Simulation summary

1. Co₃Ni (Pmmn, #59), (001) facet, 12.8 Å film: HSE06 (remark: doubtful: the run may have ended in a false, metastable or unconverged electronic or spin state) magnetic moment 1.63 Bohr magnetons per atom